DFT results

formula & space group & functional & result \\
\hline
TmScTeS₂ & Pmmn, No. 59 & DFT (r2SCAN) & volume 27.0 Å³/atom \\
FeCO₃ (iron(II) carbonate) & C2/c, No. 15 & hybrid DFT (HSE06) & narrowing of the HSE06 gap on aligning the spins 0.05 eV; HSE06 gap with parallel spins 3.66 eV \\